1. SrRuO3 in I4/mcm: SevenNet-0 (machine-learned potential) formation energy from the elements -1.80 eV per atom